According to SOGGA, IrRhCo10Ni2 [Pm] has a density of electronic states g(E) within roughly 0.4 eV on either side of the Fermi level of 1.233 states/eV per atom, a spin polarisation near the Fermi level of -48.44 % and a maximum atom-resolved spin moment of 1.754 μ_B.

According to r2SCAN meta-GGA, a Ge-on-Bi substitution in tetragonal Pd5BiSe (palladium bismuth selenide) [P4/mmm, No. 123] (substitution level 1/4) has a density of electronic states g(E) within roughly 0.4 eV on either side of the Fermi level of 0.609 states/eV per atom.

According to WC, a neutral Al-on-Cu antisite (next to 4 Al, 6 Cu and 2 Ni) in NiCu5Al2 [P4/mmm] (32-atom cell) has a density of electronic states g(E) within roughly 0.4 eV on either side of the Fermi level of 0.336 states/eV per atom.

According to DFT (PBEsol), orthorhombic Pd-Cu-Au compound Pd3Cu3Au2 [Cmmm, No. 65] has a density of electronic states g(E) within roughly 0.4 eV on either side of the Fermi level of 0.553 states/eV per atom.

According to HISS, Ge substituting for Ga in Fe6Ga2B [P31m] (1 in 6) has a density of electronic states g(E) within roughly 0.4 eV on either side of the Fermi level of 0.206 states/eV per atom, a spin polarisation near the Fermi level of -7.38 %, a total spin magnetic moment of the cell of 47.99 μ_B and a maximum atom-resolved spin moment of 3.039 μ_B.

According to HISS, Sr6Ga9Al13Zn2 [C222] (far pair) has a density of electronic states g(E) within roughly 0.4 eV on either side of the Fermi level of 0.186 states/eV per atom.

At the r2SCAN+SOC level, a Nb-on-Sc substitution in orthorhombic Sc-Zn-In compound Sc2Zn3In3 [Pmmm, No. 47] (substitution level 1/8) shows a density of electronic states g(E) within roughly 0.4 eV on either side of the Fermi level of 0.391 states/eV per atom.

According to DFT-LDA, monoclinic Ba-Zn-Ag-Pb compound Ba2ZnAgPb2 [C2/m, No. 12] has a density of electronic states g(E) within roughly 0.4 eV on either side of the Fermi level of 0.698 states/eV per atom.

At the DFT (PBEsol) level, a neutral B interstitial defect in monoclinic Ag-Zn-Al compound Ag2Zn3Al2 [C2/m, No. 12] (supercell size: 28 atoms) shows a density of electronic states g(E) within roughly 0.4 eV on either side of the Fermi level of 0.301 states/eV per atom.

At the DFT (PBEsol) level, cubic Pd6Ag2B (palladium silver boride) [Fm-3m, No. 225] (remark: doubtful) shows a density of electronic states g(E) within roughly 0.4 eV on either side of the Fermi level of 0.537 states/eV per atom.

At the DFT (PBEsol) level, orthorhombic Pt-Ag-Ga compound PtAgGa2 [Pmc21, No. 26] (remark: doubtful) shows a density of electronic states g(E) within roughly 0.4 eV on either side of the Fermi level of 0.256 states/eV per atom.

At the r2SCAN meta-GGA level, a neutral vanadium antisite on the Mo site in trigonal Ta2VMoC2 (tantalum vanadium molybdenum carbide) [P3m1, No. 156] (supercell size: 24 atoms) shows a density of electronic states g(E) within roughly 0.4 eV on either side of the Fermi level of 0.407 states/eV per atom.

At the r2SCAN+SOC level, Zr substituting for La (next to 1 Ag and 2 Rh) in La8Rh5Ag [I-4] (1 in 16) shows a density of electronic states g(E) within roughly 0.4 eV on either side of the Fermi level of 0.683 states/eV per atom.

According to MS-PBEl, a neutral Pd vacancy (site 2 of 4) in tetragonal Nb2Pd9Sb (niobium palladium antimonide) [P4/mmm, No. 123] (supercell size: 24 atoms) has a density of electronic states g(E) within roughly 0.4 eV on either side of the Fermi level of 0.685 states/eV per atom.

According to r2SCAN meta-GGA, hexagonal Co-Cu-Pd compound Co12CuPd3 [P-6m2, No. 187] has a density of electronic states g(E) within roughly 0.4 eV on either side of the Fermi level of 0.780 states/eV per atom, a spin polarisation near the Fermi level of -66.15 %, a maximum atom-resolved spin moment of 1.921 μ_B and an enthalpy of mixing ΔH_mix from the P-6m2 end members Co3Cu and Co3Pd of -6.721 meV atom⁻¹.

According to SOGGA, a neutral Co antisite on the Mn site in tetragonal Al2CoIr2MnTi2 [P-4m2, No. 115] (supercell size: 32 atoms) (remark: doubtful) has a density of electronic states g(E) within roughly 0.4 eV on either side of the Fermi level of 0.439 states/eV per atom, a spin polarisation near the Fermi level of 37.70 %, a total spin magnetic moment of the cell of 2.036 μ_B and a maximum atom-resolved spin moment of 0.778 μ_B.

According to HSE06 hybrid DFT, a Ga-on-Zn substitution in trigonal Ba-La-Au-Zn compound BaLaAu2Zn2 [P-3m1, No. 164] (Ga doping level: 25%) has a density of electronic states g(E) within roughly 0.4 eV on either side of the Fermi level of 0.602 states/eV per atom.

According to DFT (PBEsol), a neutral Ru vacancy in CaRuGa2 [R-3m] (32-atom cell) has a density of electronic states g(E) within roughly 0.4 eV on either side of the Fermi level of 0.508 states/eV per atom.

According to DFT (PBEsol), Pb substituting for Sn (next to 6 Sn) in Ba3Sn8Bi [P3m1] (12.5% Pb) has a density of electronic states g(E) within roughly 0.4 eV on either side of the Fermi level of 0.519 states/eV per atom.

According to AM05, triclinic Mg-Cu-Zn compound MgCu3Zn9 [P-1, No. 2] has a density of electronic states g(E) within roughly 0.4 eV on either side of the Fermi level of 0.287 states/eV per atom.

According to DFT-LDA, a neutral Nb vacancy in orthorhombic Ta2NbVN4 (tantalum niobium vanadium nitride) [Pmm2, No. 25] (supercell size: 32 atoms) has a density of electronic states g(E) within roughly 0.4 eV on either side of the Fermi level of 0.313 states/eV per atom, a total spin magnetic moment of the cell of 0.009 μ_B and a maximum atom-resolved spin moment of 0.006 μ_B.

At the r2SCAN+D3(BJ)-ATM level, tetragonal Hf-Pd-Al compound HfPd6Al [P4/mmm, No. 123] shows a density of electronic states g(E) within roughly 0.4 eV on either side of the Fermi level of 0.406 states/eV per atom.

At the r2SCAN meta-GGA level, tetragonal Fe-Co-Ni compound Fe3CoNi12 [P4/mmm, No. 123] shows a density of electronic states g(E) within roughly 0.4 eV on either side of the Fermi level of 0.729 states/eV per atom, a spin polarisation near the Fermi level of -62.50 % and a maximum atom-resolved spin moment of 3.200 μ_B.

At the r2SCAN meta-GGA level, a neutral Ga vacancy in Zr10Ga3Bi3 [P-62m] (32-atom cell) shows a density of electronic states g(E) within roughly 0.4 eV on either side of the Fermi level of 0.704 states/eV per atom.